First-principles data

Calculations on RaBiO₃ in Imma with r²SCAN yield a calculated density of 9.38 g/cm³, an E_coh per atom of 4.39 eV atom⁻¹ and a D(EF) of 0.174 per eV per atom.

With r²SCAN, we obtain for LiMnSe₂ in P3m1 a calculated density of 3.80 g/cm³, a decomposition energy (negative if stable) of 179 meV atom⁻¹, an E_coh per atom of 3.31 eV atom⁻¹ and a D(EF) of 0.48 per eV per atom.

With r²SCAN, we obtain for UTcB4 in Cmmm a calculated density of 10.23 g/cm³ and a D(EF) of 0.25 per eV per atom.

Calculations on LiNi₂F₅ in P1̄ with GGA-PBE yield a calculated density of 4.16 g/cm³, a decomposition energy (negative if stable) of 23 meV atom⁻¹ and an E_coh per atom of 4.11 eV atom⁻¹.

Calculations on alpha-calcium fluoride with r2SCAN+rVV10 yield a calculated density of 3.26 g/cm³ and an E_coh per atom of 5.62 eV atom⁻¹. In experiments on CaF2 (Fm-3m), the density is 3.18 g/cm³ (CaF2 type) and the cohesive energy is 5.35 eV per atom.

With r²SCAN, we obtain for Mg₃Co₄Ge₄ in I4/mmm a calculated density of 6.04 g/cm³, an E_coh per atom of 3.75 eV atom⁻¹ and a D(EF) of 0.346 per eV per atom.

With r²SCAN, we obtain for Cs₂RbHgF₅ in P4mm a calculated density of 5.15 g/cm³, a decomposition energy (negative if stable) of 30 meV atom⁻¹ and an E_coh per atom of 3.26 eV atom⁻¹.

With r²SCAN, we obtain for MgPd3HgIn in P4/nmm a calculated density of 10.81 g/cm³, a decomposition energy (negative if stable) of 10 meV atom⁻¹, an E_coh per atom of 3.36 eV atom⁻¹ and a D(EF) of 0.37 per eV per atom.

Calculations on Fe3V3O10 in P-1 with r2SCAN+U yield a calculated density of 4.84 g/cm³ and a decomposition energy (negative if stable) of 18 meV atom⁻¹.

Calculations on NaAu2Si2 in I4/mmm with r²SCAN yield a calculated density of 8.39 g/cm³, a decomposition energy (negative if stable) of 72 meV atom⁻¹, an E_coh per atom of 3.61 eV atom⁻¹ and a D(EF) of 0.35 per eV per atom.

Calculations on SrInTa₂O₆ in Fm3̄m with r²SCAN yield a calculated density of 8.36 g/cm³, a decomposition energy (negative if stable) of 215 meV atom⁻¹, an E_coh per atom of 6.47 eV atom⁻¹ and a D(EF) of 0.18 per eV per atom.

With GGA-PBE, we obtain for SrIrSi₃ in I4mm a calculated density of 6.55 g/cm³, an E_coh per atom of 5.13 eV atom⁻¹ and a D(EF) of 0.36 per eV per atom.

With r²SCAN, we obtain for Nb₃Bi in Pm3̄n a calculated density of 10.56 g/cm³, an E_coh per atom of 5.44 eV atom⁻¹ and a D(EF) of 0.31 per eV per atom.

Calculations on As₂PoTe₂ in Pnma with r2SCAN+rVV10 yield a calculated density of 6.45 g/cm³, a decomposition energy (negative if stable) of 77 meV atom⁻¹ and an E_coh per atom of 2.65 eV atom⁻¹.

Calculations on FeRhSb in F-43m with GGA-PBE yield a calculated density of 8.36 g/cm³, a decomposition energy (negative if stable) of 212 meV atom⁻¹, an E_coh per atom of 4.54 eV atom⁻¹ and a D(EF) of 1.09 per eV per atom.

With GGA-PBE, we obtain for CaLu₂MgO₅ in Cmcm a calculated density of 7.08 g/cm³, a decomposition energy (negative if stable) of 68 meV atom⁻¹ and an E_coh per atom of 6.18 eV atom⁻¹.

With r2SCAN+U, we obtain for Zn₂Ni₃F₁₂ in R3̄ a calculated density of 4.67 g/cm³ and a decomposition energy (negative if stable) of 20 meV atom⁻¹.

With r²SCAN, we obtain for K3NaO2 in P42/mcm a calculated density of 2.44 g/cm³, a decomposition energy (negative if stable) of 44 meV atom⁻¹ and an E_coh per atom of 2.72 eV atom⁻¹.

Calculations on RbMnCl4 in Cm with r2SCAN+U yield a calculated density of 2.62 g/cm³.

With r²SCAN, we obtain for LaMn₂As₂ in I4/mmm a calculated density of 6.46 g/cm³, an E_coh per atom of 4.17 eV atom⁻¹ and a D(EF) of 0.41 per eV per atom.

Calculations on Mn₃Ru in Cmcm with r²SCAN yield a calculated density of 7.95 g/cm³, a decomposition energy (negative if stable) of 19 meV atom⁻¹, an E_coh per atom of 4.13 eV atom⁻¹ and a D(EF) of 0.62 per eV per atom.

With GGA-PBE, we obtain for FeCoIr in I4mm a calculated density of 13.62 g/cm³, a decomposition energy (negative if stable) of 84 meV atom⁻¹, an E_coh per atom of 5.74 eV atom⁻¹ and a D(EF) of 1.20 per eV per atom.

With r²SCAN, we obtain for manganese selenide in P4̄3n a calculated density of 5.00 g/cm³ and an E_coh per atom of 3.61 eV atom⁻¹. When MnSe (cubic, Fm-3m) is measured, the density is 5.59 g/cm³ (288 K). When MnSe (α, Fm-3m) is measured, the cohesive energy is 697.5 kJ/mol (298 K, mass spectrometry).

With r2SCAN+rVV10, we obtain for ordered RbI₁.₅Br₁.₅ in P2₁/m a calculated density of 4.36 g/cm³, a decomposition energy (negative if stable) of 2 meV atom⁻¹ and an E_coh per atom of 2.36 eV atom⁻¹.

Calculations on Ti₅Ga₃ in I4/mcm with r²SCAN yield a calculated density of 5.75 g/cm³, a decomposition energy (negative if stable) of -37 meV atom⁻¹, an E_coh per atom of 4.50 eV atom⁻¹ and a D(EF) of 0.52 per eV per atom.

Calculations on ordered Cs₀.₅Na₁.₅ThF₆ in R3 with r²SCAN yield a calculated density of 5.04 g/cm³ and an E_coh per atom of 5.28 eV atom⁻¹.

Calculations on WReO₄ in P2/c with r²SCAN yield a calculated density of 11.31 g/cm³, a decomposition energy (negative if stable) of 110 meV atom⁻¹, an E_coh per atom of 6.32 eV atom⁻¹ and a D(EF) of 0.20 per eV per atom.

With r²SCAN, we obtain for NiOsO₄ in Cmmm a calculated density of 8.51 g/cm³, a decomposition energy (negative if stable) of -40 meV atom⁻¹, an E_coh per atom of 5.19 eV atom⁻¹ and a D(EF) of 0.29 per eV per atom.

With GGA-PBE, we obtain for Ti₂ReFe in Fm3̄m a calculated density of 9.89 g/cm³, a decomposition energy (negative if stable) of 30 meV atom⁻¹, an E_coh per atom of 6.20 eV atom⁻¹ and a D(EF) of 0.58 per eV per atom.

Calculations on GaCrO₃ in P2₁/m with r2SCAN+U yield a calculated density of 5.07 g/cm³ and a decomposition energy (negative if stable) of 19 meV atom⁻¹.

With r²SCAN, we obtain for PtTiO₄ in Imma a calculated density of 6.61 g/cm³, a decomposition energy (negative if stable) of 188 meV atom⁻¹ and an E_coh per atom of 5.39 eV atom⁻¹.

Calculations on ThMnAl in P4/nmm with r²SCAN yield a calculated density of 7.71 g/cm³, a decomposition energy (negative if stable) of 61 meV atom⁻¹, an E_coh per atom of 4.49 eV atom⁻¹ and a D(EF) of 0.55 per eV per atom.